MgMoN2 (P6_3/mmc), Cr-for-Mg substitution (Cr_Mg), 1 out of 8 | HSE06 (remark: doubtful: it includes the strain energy of another functional's geometry) | substitution energy 2.0 eV
Fr2NaTlCl6 (Fm-3m) | r2SCAN+rVV10 (remark: doubtful: it includes the strain energy of another functional's geometry) | formation energy per atom -1.8 eV atom⁻¹
In6P2As3Sb (Pmm2), neutral In vacancy (site 4 of 4), 24-atom cell, from the pure elements | LDA (remark: doubtful) | E_form 2.5 eV
Ir4Zn5 (I4/mmm) | PBEsol | calculated E_g 0.0 eV
LaRhPdP2, (100) film, about 8 Å thick (on the ordered crystal's own axes), with Y for the outermost La | HSE06 | D(E) averaged from about 0.2 eV below to about 0.2 eV above E_F 0.450 states/eV per atom
K4In4AsP3 (P1) | HSE06 | mean atomic volume 30 Å³ per atom
Bi2InSe4I (C2/m), neutral Kr interstitial (Kr_i), 24-atom cell, chemical potentials of the pure elements | r2SCAN+D3(BJ) (remark: doubtful: it includes the strain energy of another functional's geometry) | E_form 1.8 eV
Cu2WO4 (P-1), Be-for-Cu substitution (Be_Cu) (site 1 of 5), 1 out of 8 | r2SCAN | net μ_spin per cell 1 Bohr magnetons
Hf2CuGe (P2_1/m) | BEEF-vdW | D(E) averaged from about 0.2 eV below to about 0.2 eV above E_F 0.788 states/eV per atom
(11-20) Sn2GeSe3 surface (P3m1), 6.2 Å thick | HISS | calculated E_g 1.0 eV
MoReS4 (Cm) | vdW-DF-C09 (remark: doubtful: it includes the strain energy of another functional's geometry) | formation energy per atom -0.8 eV atom⁻¹
(110) TiTaNbMo6 surface (Fmm2), 8.6 Å thick | PBEsol | vacuum work function 4.2 eV
(100) MgBeZn2O4 surface (I-42m), 8.8 Å thick | r2SCAN | calculated direct band gap 1.173 eV
(001) Sc8Ta surface (I4/mmm), 4.5 Å thick | SOGGA | vacuum work function 3.1 eV
Hf2SnGeO8 (Pmmm), neutral Ge vacancy defect (Vac_Ge), periodic cell with 48 atoms | HSE06 | calculated widest DOS gap near the Fermi level E_F 2.232 eV | calculated E_LUMO − E_HOMO 2.232 eV | net μ_spin per cell 4 Bohr magnetons | max. atomic spin moment m_s 0.786 Bohr magnetons
Ba3SiO5 (I4/mcm), Li-for-Si substitution (Li_Si), 1 out of 4 | PBEsol | net μ_spin per cell 3 Bohr magnetons | max. atomic spin moment m_s 0.428 Bohr magnetons
TaMo4CN4 (P3m1) | SOGGA | D(E) averaged from about 0.4 eV below to about 0.4 eV above E_F 0.406 states/eV per atom
CsCaInBr6 (P312), Rb-for-Cs substitution (Rb_Cs), 1 out of 6 | SG4 (remark: doubtful: it includes the strain energy of another functional's geometry) | substitution energy 0.2 eV
NbW3S3Se5 (Pm), P-for-S substitution (P_S) (site 2 of 3), 1 out of 6 | HSE06 (remark: doubtful: it includes the strain energy of another functional's geometry) | substitution energy 1.8 eV
(0001) Ca3InN3 surface (P6_3/m), 10.0 Å thick | PET-MAD-S 1.6 (machine-learned potential) | specific surface energy 0.6 J m⁻²
Mg5Au3 (I4/mcm) | PET-OMat-S (machine-learned potential) | mean atomic volume 19 Å³ per atom
Ca2Mg5As3N2 (I4/mmm), Sn-for-As substitution (Sn_As) (12-fold site), 1 out of 12 | WC (remark: doubtful: it includes the strain energy of another functional's geometry) | substitution energy 1.4 eV
ordered Cs0.5Li2.5Bi (P3m1) | PBEsol | mass per unit volume 4.335 g/cm³ | mean nearest-neighbour (NN) spacing 2.880 angstrom | lattice parameter a 4.829 angstrom | lattice parameter c 11.11 angstrom | avg. distance from Li to its 6 NNs 2.932 angstrom
ordered PdIn0.75Al0.25 (R3), neutral N interstitial (N_i), 32-atom cell, chemical potentials of the pure elements | r2SCAN+rVV10 (remark: doubtful) | E_form 2.1 eV
V3Au2 (I4/mmm), neutral V-on-Au antisite, 25-atom cell, Au-rich | vdW-DF-C09 (remark: doubtful: it includes the strain energy of another functional's geometry) | E_form 1.1 eV
AgAlTe2 (I-42d), Gd-for-Ag substitution (Gd_Ag), 1 out of 10 | HSE06 (remark: doubtful: the k-mesh, or the interpolation on it, may be too coarse) | calculated widest DOS gap near the Fermi level E_F 1.641 eV | net μ_spin per cell 7 Bohr magnetons | max. atomic spin moment m_s 7.171 Bohr magnetons; vs experimental value: undoped AgAlTe2 (chalcopyrite, I-42d): band gap 2.2 eV
InGaAl2N3P (Cm) | PET-OMAD-S (machine-learned potential) | energy of mixing ΔE_mix (reference states: Ga2Al2N3P and In2Al2N3P, both in space group Cmm2) 13.75 meV atom⁻¹
IrNiCuAl, slab cut parallel to the (110) plane, roughly 8 angstroms thick | optB86b-vdW | D(E) averaged from about 0.2 eV below to about 0.2 eV above E_F 0.693 states/eV per atom
Ga4P2NSb (Cm) | vdW-DF2 | D(E) averaged from about 0.4 eV below to about 0.4 eV above E_F 0.122 states/eV per atom
Cs2AgPbBr3Cl3 (Fmm2) | r2SCAN | mean atomic volume 33 Å³ per atom
(010) TiNb2Mo3 surface (Amm2), 9.1 Å thick | AM05 | vacuum work function 4.1 eV
MoSiC2 (R3m), neutral C vacancy defect (Vac_C) (next to 3 Mo and 1 Si), 32-atom cell, chemical potentials of the pure elements | TM (remark: doubtful: it includes the strain energy of another functional's geometry) | E_form 0.8 eV